First-principles data

A Ga atom (bonded to 6 O at 1.96 to 2.33 Å) in amorphous In-Ga mixed oxide with a molar In-to-Ga ratio of 1:2 (quenched, defect-free, sample ID 4) was studied in HSE06 on r2SCAN geometries (remark: such values missed their lab check; a learned potential made the glass), where its nuclear quadrupole coupling constant C_Q of ⁷¹Ga equals 12.2 MHz.